DFT results

| Formula | Case | Method | Remark | QCC C_Q for Zn-67 [MHz] | EFG tensor asymmetry |
|---|---|---|---|---|---|
| a-InGaZnO₄ (low density, 5.24 g/cc) | Zn atom (neighbours O at 1.98, 2.04, 2.09 and 2.14 Å; nearest metal Zn at 2.90 Å; 1.67 Å from the defect) at an O vacancy (charge +2; the missing O was bonded to 2 Ga and 1 Zn; nearest metals Zn at 1.7 Å, Ga at 2.6 Å, Ga at 2.8 Å, Ga at 3.6 Å and Ga at 3.7 Å) | r2SCAN | such values missed their lab check; a learned potential made the glass; includes a lasting rearrangement of the glass; the sign means little, as η is near 1 | -13.3 | 0.95 |
| amorphous In-Ga-Zn oxide (In:Ga:Zn = 5:1:6) | Zn atom (bonded to 4 O; 3.77 Å from the defect) at interstitial H (charge -1; as H on metal; nearest metals Zn at 1.7 Å, Zn at 1.8 Å, Zn at 2.7 Å, Zn at 3.1 Å and Zn at 3.2 Å) | r2SCAN | such values missed their lab check; a learned potential made the glass; usually not the lowest form at this charge | 29.6 | 0.57 |